First-principles data

formula & symmetry & functional & result \\
\hline
monazite-type lanthanum arsenate & - & r2SCAN shifted to the HSE06 gap & lowest photon energy with direct absorption coefficient α$_{dir}$ ≥ 1 μm⁻¹ 6.70 eV; theoretical absorption edge offset above E$_{g}$ 0.35 eV; lowest photon energy with direct absorption coefficient α$_{dir}$ ≥ 10 μm⁻¹ 6.96 eV; absorption coefficient at 589 nm from direct transitions 0.00 per μm; theoretical maximum power conversion efficiency of a 0.5 μm thick solar cell from direct absorption 0.0 % \\
C$_{16}$H$_{13}$ClINO & P-1, no. 2 & r2SCAN+rVV10 & energy above the convex hull 250 meV/atom; cohesive energy 5.02 eV per atom; crystallographic density D$_{x}$ 1.83 g/cm3; formation energy E$_{f}$ calculated with spin–orbit coupling (SOC) -0.047 eV per atom \\
Ga$_{11}$Co$_{4}$Mg & P2/m, no. 10 & r²SCAN & 400–700 nm absorption cross section per volume of a sphere in water in the small-particle limit 7.7 μm²/μm³; 700–1350 nm absorption cross section per volume of a sphere in water in the small-particle limit 3.7 μm²/μm³ \\
Au$_{4}$Mg$_{2}$LaCa & R-3m, no. 166 & r²SCAN & perceptual lightness L* 82; CIELAB a* 0.00; b* value 6; CIE 1976 a,b chroma 6 \\
GaSrCsSe$_{3}$ & Cmcm, no. 63 & r2SCAN+rVV10 & E(VB) − E(VB−1) 0.00 eV \\
WBe$_{3}$N$_{4}$ & Pmn2$_{1}$, no. 31 & r²SCAN & conduction-band effective mass 1.40 m₀ \\
TiPbLi$_{2}$O$_{4}$ & Pmn2$_{1}$, no. 31 & r²SCAN & EFG V$_{zz}$ (Li) 0.173 ×10²¹ V/m²; lithium electric field gradient (EFG) asymmetry parameter 0.23; Li quadrupolar coupling constant C$_{Q}$ (absolute value) 0.168 MHz; position of the highest-frequency peak in the lithium NQR spectrum 0.085 MHz; EFG V$_{zz}$ (Pb) 20.1 ×10²¹ V/m²; lead electric field gradient (EFG) asymmetry parameter 0.98 \\
Ca$_{2}$BiO$_{6}$As & Cmc2$_{1}$, no. 36 & r2SCAN shifted to the HSE06 gap+SOC & long-wavelength refractive index 1.91; high-frequency dielectric constant 3.64; real part of the complex refractive index at 589 nm 1.95; long-wavelength Δn 0.102; refractive-index anisotropy at 589 nm 0.115; V-number 30 \\
Fe$_{2}$La$_{2}$C$_{3}$ & C2/m, no. 12 & r²SCAN & elastic constant C$_{44}$ 27.9 GPa; elastic constant C$_{55}$ 51.7 GPa; elastic constant C$_{66}$ 79.4 GPa; elastic constant C$_{15}$ -3.6 GPa; elastic constant C$_{25}$ 12.2 GPa; elastic constant C$_{35}$ 19.8 GPa \\
Ga$_{3}$Ni$_{5}$Si$_{2}$ & Cmcm, no. 63 & r²SCAN & reflectance at 450 nm 42 %; reflectance at 550 nm 45 %; reflectance at 633 nm 48 %; reflectance at 650 nm 50 % \\
copper gallium telluride (CuGaTe$_{2}$) & R3m, no. 160 & r2SCAN+rVV10 & Ga quadrupolar coupling constant C$_{Q}$ (absolute value) 24.1 MHz; position of the highest-frequency peak in the gallium NQR spectrum 12.0 MHz \\
NbRu6Ga5 & Cmmm & r²SCAN & mean Bader basin volume V$_{Bader}$ of Nb 11.9 Å^3; mean Bader basin volume V$_{Bader}$ of Ru 16.4 Å^3; mean Bader basin volume V$_{Bader}$ of Ga 11.1 Å^3 \\